DFT results

At the HSE06 on r2SCAN geometries level, an O atom (bonded to 1 In, 1 Ga and 1 Zn; 3.52 Å from the defect) at interstitial H (charge +1; as a hydroxyl; nearest metals Ga at 2.5 Å, Ga at 2.5 Å, Zn at 2.6 Å, In at 2.9 Å and In at 3.2 Å) in low-density non-crystalline InGaZnO4 (mass density 4.75 g/cm³) (remark: such values missed their lab check; a learned potential made the glass; the structure isn't a minimum in HSE06) shows a NQCC C_Q for ¹⁷O of 5.56 MHz.